{"formula": "LaNiOs", "sg": "No. 74", "xc": "r²SCAN", "wavelength (dip in reflectance) [nm]": 440, "reflectance (dip in reflectance) [%]": 51}